* As₃Nb₅P₃Ta [Imm2, orthorhombic], neutral vacant P site (site 1 of 3), supercell of 48 atoms: HSE06 density of states within about 0.4 eV of the Fermi energy 0.224 states/eV per atom
* AsBi₅Po₆Se₃ [Cm, monoclinic]: PET-MAD-S 1.6+D3(BJ) (machine-learned potential) V/N 32.7 A^3/atom
* Au₄CaSc [P4/mmm, tetragonal], Pt atom occupying an Au lattice site (next to 5 Au, 4 Ca and 1 Sc), 1 out of 16: BEEF-vdW density of states within about 0.4 eV of the Fermi energy 0.479 states/eV per atom
* NbIr, (001) film, about 10 Å thick, with V for the outermost Nb: PBEsol density of states within about 0.2 eV of the Fermi energy 1.063 states/eV per atom